[Meep, on r2SCAN+rVV10 with the gap of HSE06] ordered Ga0.5Al0.5Sb in R3m, rhombohedral: wire-grid extinction ratio at 365 nm = 32.2 dB, wire-grid transmittance at 365 nm = 58 %
[Meep, on r2SCAN+U with the gap of HSE06] WTiCa2O6 in P21/c, monoclinic: wire-grid extinction ratio at 365 nm = 1.0 dB, wire-grid transmittance at 365 nm = 94 %